Computed values

Cl6CrNa3 [P-31c, No. 163], point defect Se_Cl, on 1 of 24 sublattice sites
functional: PBEsol+DMFT
largest lasting moment of a d shell in the paramagnet: 3.063 μB
largest instantaneous moment of a d shell: 3.219 μB